{"compound": "vacant O site near the boundary between non-crystalline La2O3 and non-crystalline HfO2", "system": "3.2 Å deep in the a-HfO2 layer measured from interface 2, bonded to 3 Hf", "method": "HSE06", "remark": "one site in one model; the glass itself may hold the carrier; this method missed its lab check; includes rebonding", "vertical level above valence band of amorphous La2O3 (charge -1 to -2) [eV]": 4.96, "relaxation energy after the vertical transition (charge -1 to -2) [eV]": 0.76, "vertical level above valence band of amorphous La2O3 (charge -2 to -1) [eV]": 3.28, "relaxation energy after the vertical transition (charge -2 to -1) [eV]": 0.92, "mass-weighted displacement ΔQ between the charge states (-1/-2) [amu^½ Å]": 8.7}
{"compound": "vacant O site near the boundary between non-crystalline La2O3 and non-crystalline SiO2", "system": "1.5 Å deep in the a-La2O3 layer measured from interface 2, bonded to 4 La", "method": "HSE06", "remark": "one site in one model; a nearby site is lower; a lower state of another sort isn't counted; not converged with the cell's size; a lower structure may be missing; this method missed its lab check; includes rebonding", "vertical level above valence band of amorphous La2O3 (charge +2 to +1) [eV]": 4.46, "relaxation energy after the vertical transition (charge +2 to +1) [eV]": 0.98, "vertical level above valence band of amorphous La2O3 (charge +1 to +2) [eV]": 1.90, "relaxation energy after the vertical transition (charge +1 to +2) [eV]": 1.57, "mass-weighted displacement ΔQ between the charge states (+2/+1) [amu^½ Å]": 26.4}